Calculated properties

cubic Al₇Ti (Fm3̄m); WC; formation enthalpy -0.15 eV atom⁻¹
rhombohedral In₄Se₈Sn (R3m); PBEsol; formation enthalpy -0.44 eV atom⁻¹
orthorhombic CdKSe₄SnTl (I222); LDA (remark: doubtful: it includes the strain energy of another functional's geometry); formation enthalpy -0.59 eV atom⁻¹
orthorhombic BaCdCu₄O₆ (Pmm2); SevenNet-0 (machine-learned potential); formation enthalpy -1.01 eV atom⁻¹
Fe3Ir4Si (I4/mmm); r2SCAN (remark: not the ground state; doubtful: it relaxed to a cell whose proportions differ from the given one's by over 8%); formation enthalpy -0.28 eV atom⁻¹
rhombohedral ordered In₀.₅Al₀.₅Se (R3̄m); optB88-vdW; formation enthalpy -0.75 eV atom⁻¹
monoclinic AlAsInSb (P2₁/m); LDA (remark: doubtful: it includes the strain energy of another functional's geometry); formation enthalpy -0.07 eV atom⁻¹
tetragonal MoRuV₆ (P4/mmm); HSE06 (remark: doubtful: it includes the strain energy of another functional's geometry); formation enthalpy -0.25 eV atom⁻¹
rhombohedral As₂BiV (R3m); HSE06 (remark: doubtful: it includes the strain energy of another functional's geometry); formation enthalpy -0.02 eV atom⁻¹
triclinic Cu₂GeS₂Se₂Zn (P1); r2SCAN; formation enthalpy -0.51 eV atom⁻¹
rhombohedral KSbTe₂ (R3m); PBEsol; formation enthalpy -0.50 eV atom⁻¹
Nb3MoAl4 (P-1); SevenNet-0 (machine-learned potential); formation enthalpy -0.30 eV atom⁻¹
orthorhombic Ag₂Au₃Zn (Cmmm); optPBE-vdW (remark: doubtful: it includes the strain energy of another functional's geometry); formation enthalpy -0.10 eV atom⁻¹
tetragonal GePtSiV (P4mm); LDA; formation enthalpy -0.34 eV atom⁻¹
ZrTa2SiC4 (P3m1); r2SCAN; formation enthalpy -0.14 eV atom⁻¹
monoclinic Hg₃Se₂Sn₂Te₃ (C2/m); MACE-MPA-0 (machine-learned potential); formation enthalpy -0.18 eV atom⁻¹